First-principles data

When Ni on Si's site in HfSiO4 (I41/amd) (with the pure elements as reservoirs) is calculated with r²SCAN with HSE06 band edges (remark: not checked against measurements), the E_form (E_F at midgap) is 6.95 eV and the preferred defect charge q with the electron chemical potential at mid-gap is -1 e.
We ran r²SCAN+rVV10 on the etch step (*N)(*O)2Si(NH2) + HF(g) → (*N)(*O)SiF(NH2) + *OH (HF breaking the Si-O back bond, with a neighbouring group of the surface as the proton's relay) on amorphous Si2N2O with 1.7 NH2, 3.4 OH and 3.4 NH per nm² (at the Si that starts bonded to O at 1.63, O at 1.64, N at 1.71 and N at 1.72 Å, whose 1.63 Å bond breaks, 1.18 nm² cell) (remark: not checked against measurements; one patch of a glass that a learned potential made; one site of one small amorphous model; the surface is metastable, as it has a lower form) and found that its pre-reaction adsorption energy (negative = favorable) is -0.99 eV and its ΔE_rxn (separated reactants → product, best site found) is -0.65 eV.
We ran DFT-r2SCAN on an isolated [110] wire in vacuum, 1.36 nm in diameter, of ScAl (Pm-3m) (36 atoms/cell, cell formula Al₁₈Sc₁₈) (remark: magnetic here, unlike the bulk, perhaps spuriously; functionals differ widely on its moments) and found that its electronic density of states at the Fermi energy, N(E_F) is 0.348 states/(eV atom).
When SiH2I2 adsorbed on Si-terminated tetragonal WSi2(112) precovered with 5.6 I per nm² (1.24 nm² cell) is calculated with r²SCAN+rVV10//rev-vdW-DF2 (remark: the same calculation in rev-vdW-DF2 missed its lab check on clean surfaces; the surface itself rearranges; the layer has a lower arrangement that the search missed; may include a further rebuilding of the surface), the E_ad (negative = bound) is -0.55 eV and the ΔE_ads relative to the clean surface (positive = weaker adsorption) is 0.11 eV.
We ran B3LYP-D4/C-PCM on the second transition structure in the reaction where HF cleaves the Si–N bond of SiF₃–N(SiH₃)₂ (a molecular model of silicon nitride) in water (4 further explicit waters, etchant at 1 mol/L, associative path; at this point: H transfer) and found that its interatomic distance r(Si-N) for the bond to the departing group is 1.809 Å and its magnitude of the imaginary frequency ν‡ is 837 cm⁻¹.
When a zinc divacancy in cubic zinc(II) sulfide (net charge -2 e) is calculated with DFT-r2SCAN, the q_Bader(S) for one atom 1.7 Å from the defect center is -0.41 e, the ⟨q_Bader⟩ over 2 S atoms at 2.9 Å from the defect centre is -0.90 e, the ⟨q_Bader⟩ over 2 S atoms at 3.0 Å from the defect centre is -0.90 e, the ⟨q_Bader⟩ over 2 Zn atoms at 3.2 Å from the defect centre is 0.93 e, the ⟨q_Bader⟩ over 2 Zn atoms at 3.3 Å from the defect centre is 0.93 e and the q_Bader(S) for one atom 3.4 Å from the defect center is -0.50 e.
We ran DFT-HSE06 on a rhodium atom occupying a zirconium lattice site in zirconium(IV) silicate (ZrSiO₄) (I4₁/amd) (chemical potentials referenced to the elemental phases) (remark: a hybrid suits this metal reservoir poorly; not checked against measurements) and found that its E_form (E_F at midgap) is 10.45 eV, its preferred defect charge q with the electron chemical potential at mid-gap is -1 e, its defect formation energy ΔH_D,q (q = +3, E_F = E_V) is 10.42 eV, its defect formation energy ΔH_D,q (q = +1, E_F = E_V) is 11.43 eV, its defect formation energy ΔH_D,q (q = 0, E_F = E_V) is 11.99 eV and its defect formation energy ΔH_D,q (q = -1, E_F = E_V) is 13.68 eV.
We ran DFT-PBEsol on a single Au adatom at an A step (with a square microfacet) of Rh(111) and found that its first-neighbour Rh distance at the step foot is 2.68 Å, its q_B at the foot of the step is -0.20 e and its magnitude of the Hirshfeld spin moment at the step's foot is 0.00 Bohr magnetons.
When the reaction 1/2 [Cu(Me-amd)]2(g) + 1/4 O2(g) → Cu(s) + 2/3 HMe-amd(g) + 1/3 CH3NC(CH3)NCO(g) + 1/6 H2O(g) (HMe-amd: N,N'-dimethylacetamidine, Me-amd: N,N'-dimethylacetamidinate) is calculated with optB88-vdW//rev-vdW-DF2 (remark: this method missed its lab check, putting depositions too far uphill), the ΔE_elec of reaction is -1.18 eV, the reaction free energy ΔG(T = 200 °C, p_i = 1 bar for each gas) is -1.60 eV, the reaction free energy ΔG(T = 300 °C, p_i = 1 bar for each gas) is -1.69 eV and the reaction free energy ΔG(T = 400 °C, p_i = 1 bar for each gas) is -1.77 eV.
When N₂O/TiN(111) (Ti-terminated, clean) (1.08 intact molecules per nm²) is calculated with rev-vdW-DF2 (remark: the same calculation in r2SCAN+rVV10 missed its lab check; may include a change of the slab's magnetic state; at best metastable, as a reacted form is lower in r2SCAN+rVV10), the energy of adsorption, negative when adsorption is favorable is -4.07 eV.
We ran rev-vdW-DF2//r²SCAN+rVV10 on the ligand transfer F* + AlCl(CH3)2 → CH3* + AlFCl(CH3), which hands CH3 to a top In atom (originally bonded to 6 F) on InF3(01-12) (1.17 nm² cell) (remark: r2SCAN+rVV10 missed its lab check on barriers; a more strongly bound state lies off this path) and found that its overall energy barrier, desorption included (largest energy rise from any state to any later state) is 1.47 eV.
We ran r²SCAN+rVV10 on the band of the antisymmetric N-C stretch of CH3 bonded to N (mixed with the rock of CH3 bonded to N; one mode per cell) at the reacting site after the step SiMe3(NMe2) → SiMe3* + NMe2* on adsorbate-free α-quartz SiO₂(0001) closed by ≡Si-O-Si≡ bridges (slab model with a cell area of 1.4 nm²) (remark: not checked against measurements; the product may have lower forms) and found that its surface-normal component of the infrared intensity per cell is 0.0 km/mol.
When a Ga vacancy near the SiO₂ interface on both polar faces of Al₀.₂₅Ga₀.₇₅N (1.2 Å into the Al0.25Ga0.75N from interface 2, the N face, (000-1), of Al0.25Ga0.75N against SiO2, at a site bonded to 4 N, Fermi level at the VBM of Al0.25Ga0.75N, against α-Ga) is calculated with DFT-HSE06 (remark: one site in one model; the defect moves or rebonds away from this site; not converged with the cell's size; an unsure charge correction; a hybrid's energy for a metal is a doubtful reference; not checked against measurements), the ΔH_f (q = -3) is 12.17 eV.
We ran DFT-r2SCAN on H interstitial near the interface between Al₂O₃ and As-terminated GaAs(001) (3.5 Å into the amorphous Al2O3 from interface 2, the lower As-terminated (001) face of GaAs against Al2O3, bonded to 1 O at charge +1, bonded to 1 Al at charge -1, Fermi level at the VBM of GaAs, against H2 molecules) (remark: one site in one model; not checked against measurements) and found that its ΔH_f (q = +1) is 1.05 eV and its ΔH_f (q = -1) is -0.05 eV.
We ran HSE06 ΔSCF on r²SCAN+rVV10 geometries on a C atom (bonded to N and 3 C; C-N 1.52 Å, C-C 1.53 Å) of intact adsorbed SiH2(NHtBu)2 on amorphous InGaZnO4 with 6.9 OH per nm² (coverage 0.43 per nm²) (remark: its lab check passed, but had no case like this; one small patch, and a learned potential made the glass; the surface is metastable, as it has a lower form; a bond of the surface opens) and found that its C 1s BE (vs. E_vac of the adsorbate-free surface, one-point calibration to experiment) is 291.06 eV.
We ran HSE06 ΔSCF on an O atom (bonded to 2 Hf at 1.97 to 2.03 Å and 1 Zn at 2.16 Å; 5.2 Å from the defect's centre; 1.3 Å into the amorphous HfO2 from the interface) at an O vacancy with added 2 H (charge +2; 0.4 Å into the amorphous In3GaZn2O8 from the interface) in a stack of bilayer of a-HfO₂ on top of a-In₃GaZn₂O₈ (remark: atoms' shifts narrowly missed their lab check; one small model of the interface) and found that its defect-induced shift in the O 1s binding energy of the same atom is 0.53 eV.
We ran G0W0@ωB97X-D3(BJ)//ωB97X-D3(BJ) on gaseous In(acac) (name: (acetylacetonato)indium) (remark: not checked against measurements) and found that its IE of occupied level 8, numbered from the top with degenerate levels merged is 14.2 eV, its IE of occupied level 9, numbered from the top with degenerate levels merged is 14.2 eV, its IE of occupied level 10, numbered from the top with degenerate levels merged is 14.5 eV, its IE of occupied level 11, numbered from the top with degenerate levels merged is 15.0 eV, its IE of occupied level 12, numbered from the top with degenerate levels merged is 16.0 eV and its IE of occupied level 13, numbered from the top with degenerate levels merged is 16.0 eV.
When an O atom (neighbours In at 2.08 Å (which has 4 O), In at 2.26 Å (4 O), In at 2.26 Å (6 O); 2.29 Å from the defect) at an O vacancy (charge 0; the missing O was bonded to 4 In; nearest metals In at 1.8 Å, In at 1.9 Å, In at 2.3 Å, In at 2.8 Å and Zn at 3.8 Å) in amorphous In-Ga-Zn oxide (In:Ga:Zn = 3:1:1) is calculated with LAK ΔSCF on r²SCAN geometries (remark: not checked against measurements; a learned potential made the glass; the structure isn't a minimum in HSE06; includes a lasting rearrangement of the glass), the O 1s chemical shift in binding energy, referenced to the average of all O sites in the defect-free film is -0.63 eV.
We ran LAK on r²SCAN geometries on an In atom (with a share of the trapped electrons; neighbours O at 2.14, 2.23, 2.25 and 2.30 Å; nearest metal Ga at 2.77 Å; 2.23 Å from the defect) at an O vacancy holding one H (charge -1; as H on metal; the missing O was bonded to 3 Ga; nearest metals Ga at 1.6 Å, In at 2.2 Å, Ga at 2.3 Å, Ga at 2.9 Å and Ga at 3.4 Å) in amorphous indium gallium oxide with an atomic In:Ga ratio of 1:2 (remark: such values missed their lab check, which had only other elements; a learned potential made the glass; metals trap two of the electrons, and in HSE06 such forms are almost never as stable as charge +1) and found that its ¹¹⁵In NQCC (C_Q) is -217 MHz and its quadrupole asymmetry parameter η is 0.57.
We ran RPBE on r²SCAN geometries on an additional zinc atom in the amorphous W₃₆Si₁₄N₅₀ matrix (optimized from starting points in the largest free-volume pockets, avg. over sites) (remark: the same calculation in r2SCAN missed its lab check; a learned potential made the glass; some hops end in hardly any well; single hops understate the barrier to diffusion) and found that its activation energy of the lowest-barrier elementary jump is 0.99 eV and its solution energy at the transition state of the lowest-barrier hop (bulk Zn reference) is 1.62 eV.
We ran DFT-PBEsol on a single Rh adatom at an A step (with a square microfacet) of Al(111) (remark: the adatom is metastable, as it's lower once it enters or rearranges the surface) and found that its adatom energy at the step bottom relative to the terrace is -1.273 eV.
When the reaction H(g) → H(surface) on Si₀.₅Ge₀.₅(100) p(2×2) buckled-dimer surface with 6.5 H atoms nm⁻² adsorbed on the initially clean surface (in-plane supercell area: 1.23 nm2) is calculated with rev-vdW-DF2//r²SCAN+rVV10 (remark: r2SCAN+rVV10 missed its lab check on metals; one random arrangement of the alloy), the coverage-averaged reaction energy, 0 → this coverage is -3.10 eV.
We ran HSE06-D3(BJ)//r²SCAN+rVV10 on the reaction Si-H* + SiH3(NiPr2) → Si-NiPr2* + SiH4 (ligand's swap with surface hydrogen) on Si(100)-(2×1), with one H on each dimer atom (1.18 nm² cell) (remark: not checked against measurements; a higher saddle may lie on the way) and found that its intrinsic activation energy (adsorbed state to transition state) is 1.63 eV, its E_TS relative to the separated reactants is 1.05 eV, its reverse barrier from the adsorbed products is 1.02 eV and its overall activation energy (maximum energy increase from any state to any later state, including desorption) is 1.63 eV.
We ran r²SCAN on r²SCAN+rVV10 geometries on a Cl atom (bonded to Si; one of 2 alike) of intact adsorbed Si2Cl6 on bare (110)-oriented tungsten surface (adsorbed at a surface density of 0.88 × 10¹⁴ per cm²) (remark: at best metastable, as a reacted form is lower) and found that its Bader charge on Cl in the ground state is -0.72 e.
We ran TASK on r²SCAN geometries on Ia-3 In₂O₃ with 4.8×10²⁰ Bi atoms/cm³ occupying 1.56% of the In positions (neutral impurity under periodic boundary conditions, site surrounded by 6 O, site-symmetry group -3, cell held at the undoped r2SCAN lattice, without spin-orbit coupling) (remark: not checked against measurements; another form is close in energy, and other methods may prefer it; one dopant per cell can't show mixed charge states) and found that its host-band free-carrier count per dopant is 0.00.
We ran r²SCAN+rVV10 on polar orthorhombic (Pca21) Hf0.75Zr0.25O2 with Gd on 6.25% of the cation sites and compensating vacancies on 1.56% of the O sites (stress-free, one quasi-random Hf23Zr7Gd2O63 cell, single domain, axis 1 the long one and 3 along the polarization as counted from fluorite) (remark: not checked against measurements) and found that its elastic stiffness coefficient c44 (Voigt notation) is 89 GPa, its elastic stiffness coefficient c55 (Voigt notation) is 84 GPa and its elastic stiffness coefficient c66 (Voigt notation) is 121 GPa.
We ran DFT-HSE06 on a defect pair of a zirconium atom occupying a hafnium lattice site and a titanium atom occupying a hafnium lattice site in monoclinic hafnium dioxide (charge -2, spin 1, about C1 symmetry, nucleus: O with 3 Hf at 2.09 to 2.18 Å and 1 Ti at 2.29 Å, 2.29 Å from the atom with the most spin) and found that its principal component of A(¹⁷O) with the smallest absolute value is 0.87 MHz, its intermediate-magnitude principal value of the ¹⁷O hyperfine tensor is 1.68 MHz, its oxygen-17 hyperfine interaction tensor eigenvalue farthest from zero is 2.68 MHz and its core-polarization contribution to the ¹⁷O isotropic hyperfine coupling constant is 0.14 MHz.
We ran DFT-r2SCAN on manganese-doped SiGe (F-43m) with a dopant concentration of 3.7×10²⁰ atoms/cm³ (1.56% of the silicon replaced) (ordered alloy, periodically repeated neutral dopants, lattice constants fixed at the undoped r2SCAN values, no SOC) (remark: not checked against measurements; its carriers are neither clearly free nor bound; the valence band edge is ill-defined) and found that its mean energy of the minority-spin Mn d level in the conduction band above the valence band edge is 1.56 eV, its bottom of the minority-spin Mn d level in the conduction band above the valence band edge is 1.05 eV, its E_top of the minority-spin Mn d conduction-band level − E_VBM is 1.94 eV, its minority-spin Mn d-level occupancy in the CB is 0.0 % and its Mn site projection of the spin-minority Mn d-derived conduction-band state is 42 %.
We ran HSE06 on r²SCAN+rVV10 geometries on monoclinic HfO₂, space group P21/c, with La on 6.25% and Ta on 6.25% of cation sites (in-plane lattice fixed to the polar phase's (001) plane at 0% biaxial strain, most stable orientation of this phase, one Hf₂₈La₂Ta₂O₆₄ special quasirandom structure) (remark: not checked against measurements) and found that its energy relative to the polar orthorhombic Pca2_1 film is -38.4 meV per formula unit.
When hydrolytic Si–O cleavage facilitated by aqueous ethylenediamine in a Si(OSiH₃)₃-OH cluster representing SiO₂ (associative attack at 1 molar etchant, with 3 more water molecules included explicitly) is calculated with ωB97M-V/SMD//B3LYP-D4 (remark: this method missed its lab check), the ΔG of the reactant complex vs. separated reactants (25 °C) is -6.4 kJ/mol, the first transition-state free energy with respect to infinitely separated reactants (silicon–oxygen bond formation and hydrogen transfer, 25 °C) is 44.0 kJ/mol, the ΔG of the first intermediate (adduct) vs. separated reactants at 25 °C is 38.6 kJ/mol, the second-intermediate free energy referenced to the free reactants (adduct, 25 °C) is 19.7 kJ/mol, the ΔG(TS3, H transfer) vs. separated reactants at 25 °C is 42.4 kJ/mol and the Gibbs free energy of the third intermediate (adduct) relative to the separated reactants at 25 °C is 39.5 kJ/mol.
When HCO adsorbed on Ru(0001) precovered with p-cymene at 0.6 molecules per nm² (1.59 nm² cell, cymene: p-cymene) is calculated with rev-vdW-DF2 (remark: this method missed its lab check on clean surfaces; an adsorbed state may be short-lived), the E_f [CH₄(g)/H₂O(g)/H₂(g) reference] is 1.18 eV.
We ran PBEsol + harmonic transition-state theory on rescaled r²SCAN geometries and vibrations on Pᵢ migration in vanadium disilicide (VSi₂) (P6₂22) (via kick-out of Si by P, along the fastest direction [001], p(P2) = 1 bar, assuming a dilute solution and no compound formation) (remark: not checked against measurements; one saddle of the network is mostly a move of host atoms, with an assumed prefactor; a lower path may have been missed) and found that its log10 permeability in atoms/(m·s) at 100 °C is -38.1, its log10 permeability in atoms/(m·s) at 400 °C is -13.3 and its log10 permeability in atoms/(m·s) at 800 °C is -1.8.